DFT results

An In atom (bonded to 5 O at 2.06 to 2.24 Å; 2.6 Å from the defect's centre; 4.1 Å into the amorphous InGaZnO4 from the interface) at an O vacancy (charge +2; 6.5 Å into the amorphous InGaZnO4 from the interface) in a stack of amorphous HfO2 film on amorphous InGaZnO4 was studied in HSE06 hybrid DFT (remark: one small model of the interface), where its ground-state intrinsic atomic orbital (IAO) charge on the indium atom equals 1.24 e.

An In atom (bonded to 3 O at 2.09 to 2.35 Å and 2 As at 2.66 to 2.84 Å; 0.2 Å into the In0.5Ga0.5As from the interface) in a stack of Al2O3 on cation-terminated In0.5Ga0.5As(001) was studied in HSE06 hybrid DFT (remark: one small model of the interface; the alloy is an ordered stand-in), where its ground-state intrinsic atomic orbital (IAO) charge on the indium atom equals 0.95 e.

An In atom (bonded to 6 O at 2.09 to 2.38 Å; 6.5 Å into the amorphous InGa3Zn2O8 from the interface) in a stack of amorphous Al2O3 film on amorphous InGa3Zn2O8 was studied in HSE06 hybrid DFT (remark: one small model of the interface), where its ground-state intrinsic atomic orbital (IAO) charge on the indium atom equals 1.19 e.

Within HSE06 hybrid DFT, an In atom (bonded to 4 O at 2.05 to 2.17 Å; 5.0 Å into the amorphous InGaZn4O7 from the interface) in a stack of amorphous Al2O3 film on amorphous InGaZn4O7 (remark: one small model of the interface) is found to have a ground-state intrinsic atomic orbital (IAO) charge on the indium atom of 1.10 e.

An In atom (bonded to 5 O at 2.05 to 2.20 Å; 3.5 Å from the defect's centre; 6.6 Å into the amorphous In3GaZn2O8 from the interface) at an O vacancy with added 2 H (charge +4; 5.7 Å into the amorphous In3GaZn2O8 from the interface) in a stack of amorphous Al2O3 film on amorphous In3GaZn2O8 was studied in HSE06 hybrid DFT (remark: one small model of the interface; includes a wider rearrangement of the stack; the passivant doesn't stay bonded at the defect; the defect has rebonded away from its first site), where its ground-state intrinsic atomic orbital (IAO) charge on the indium atom equals 1.21 e.

Within HSE06 hybrid DFT, an In atom (bonded to 5 O at 2.14 to 2.22 Å; 0.6 Å into the amorphous Al2O3 from the interface) in a stack of amorphous Al2O3 film on amorphous InGaZnO4 (remark: one small model of the interface) is found to have a ground-state intrinsic atomic orbital (IAO) charge on the indium atom of 1.31 e.

Within HSE06 hybrid DFT, an In atom (bonded to 6 O at 2.17 to 2.20 Å; 6.2 Å into the bixbyite In2O3 from the interface) in a stack of amorphous Al2O3 on bixbyite In2O3(001) (remark: one small model of the interface) is found to have a ground-state intrinsic atomic orbital (IAO) charge on the indium atom of 1.22 e.

An In atom (bonded to 3 O at 2.18 to 2.21 Å and 2 As at 2.69 to 2.76 Å; 0.3 Å into the InAs from the interface) in a stack of HfO2 on In-terminated InAs(001) was studied in HSE06 hybrid DFT (remark: one small model of the interface), where its ground-state intrinsic atomic orbital (IAO) charge on the indium atom equals 0.88 e.

Within HSE06 hybrid DFT, an In atom (bonded to 3 O at 2.17 to 2.35 Å and 2 P at 2.54 to 2.55 Å; 0.6 Å into the InP from the interface) in a stack of HfO2 on the In-terminated (001) face of InP (remark: one small model of the interface) is found to have a ground-state intrinsic atomic orbital (IAO) charge on the indium atom of 0.81 e.

Within HSE06 hybrid DFT, an In atom (bonded to 4 P at 2.52 Å; 7.7 Å into the In0.5Ga0.5P from the interface) in a stack of In0.5Ga0.5P coherently grown on (001)-oriented GaAs (remark: one small model of the interface; the alloy is an ordered stand-in) is found to have a ground-state intrinsic atomic orbital (IAO) charge on the indium atom of 0.30 e.

Within HSE06 hybrid DFT, an In atom (bonded to 3 O at 2.11 to 2.24 Å and 1 Zn at 2.76 Å; 1.6 Å from the defect's centre; 1.4 Å into the amorphous InGa3Zn2O8 from the interface) at an O vacancy (charge 0; 2.5 Å into the amorphous InGa3Zn2O8 from the interface) in a stack of amorphous HfO2 film on amorphous InGa3Zn2O8 (remark: one small model of the interface) is found to have a ground-state intrinsic atomic orbital (IAO) charge on the indium atom of 0.63 e.

Within HSE06 hybrid DFT, an In atom (bonded to 4 O at 2.03 to 2.49 Å and 1 N at 2.09 Å; bonded to the added N; at the interface) at an O vacancy with added N (charge -1; 0.9 Å into the amorphous InGaZnO4 from the interface) in a stack of amorphous SiO2 film on amorphous InGaZnO4 (remark: one small model of the interface) is found to have a ground-state intrinsic atomic orbital (IAO) charge on the indium atom of 1.22 e.